Calculated properties

At the GGA-PBE level, a ZnPtAs2(11-20) slab (space group R3m) (6.0 Å thin film) shows a work function of 4.86 eV.
According to r²SCAN, a LiC6(10-10) slab (space group P6/mmm) (3.7 Å thin film) has a work function of 6.46 eV.
According to r²SCAN, a TaMo(100) slab (space group Cmmm) (6.5 Å thin film) has a work function of 3.84 eV.
According to GGA-PBE, a Ta3B4(010) slab (space group Immm) (8.2 Å thin film) has a work function of 4.60 eV.
In the lab, Mo2N (phase not stated) shows a work function of 5.33 eV. At the RPBE level, the (11-20) surface of Mo2N (space group R-3m) (4.3 Å film) shows a work function of 3.51 eV.
At the GGA-PBE level, the (10-10) surface of LiPt2Sn (space group P63/mmc) (11.7 Å film) shows a work function of 4.57 eV.
At the PW91 level, the (010) surface of ZrTiSi2 (space group Pmc21) (15.4 Å film) shows a work function of 3.77 eV.
At the GGA-PBE level, a TaW2N3(11-20) slab (space group P-6m2) (4.4 Å thin film) shows a work function of 4.16 eV.
At the r²SCAN level, a Ni3Sn2Sb2(001) slab (space group C2/m) (5.0 Å thin film) shows a work function of 4.59 eV.
At the GGA-PBEsol level, a ZrCd2(110) slab (space group I4/mmm) (11.0 Å thin film) shows a work function of 4.00 eV.
At the GGA-PBEsol level, a LaNi2Ge2(100) slab (space group I4/mmm) (8.3 Å thin film) shows a work function of 3.97 eV.
According to GGA-PBE, a Ta2CrSi6(001) slab (space group C222) (12.9 Å thin film) (remark: doubtful) has a work function of 4.01 eV.
According to r²SCAN, the (100) surface of HfTi5N6 (space group C2/m) (9.0 Å film) has a work function of 3.04 eV.
Experimentally, MoC (phase not stated) has a work function of 3.8 eV. At the GGA-PBEsol level, a WC-type MoC(11-20) slab (8.7 Å thin film) shows a work function of 4.32 eV.
Experimentally, Cd (P63/mmc) has a work function of 4.1 eV (average value). According to LDA, a Cd(100) slab (space group I4/mmm) (13.4 Å thin film) has a work function of 4.23 eV.
According to r²SCAN, bismuth incorporated on the tellurium sublattice (Bi_Te) in a sheet of HfSTe (with 25% bismuth) (remark: doubtful) has a work function of 4.80 eV.
According to WC, the (11-20) surface of Pb3GeSn2 (space group P3m1) (9.5 Å film) has a work function of 3.99 eV.
According to LDA, a Mg2SnSiN4(100) slab (space group I-4) (7.1 Å thin film) has a work function of 5.47 eV.
According to GGA-PBEsol, the (11-20) surface of PtNiCuAl2 (space group P3m1) (8.1 Å film) has a work function of 4.74 eV.
According to r²SCAN, a RuRhCoAl3(010) slab (space group Amm2) (8.3 Å thin film) has a work function of 4.79 eV.
At the GGA-PBE level, a sheet of 2H-WSSe (number of layers: 4) (remark: doubtful) shows a work function of 3.16 eV.
At the GGA-PBE level, a Ca2ZnSn(010) slab (space group Amm2) (6.5 Å thin film) shows a work function of 2.95 eV.
According to GGA-PBE, a D023-ZrGa3(100) slab (6.0 Å thin film) has a work function of 4.20 eV.
According to GGA-PBEsol, the (010) surface of NbWGe2Si2 (space group Cm) (4.9 Å film) has a work function of 4.75 eV.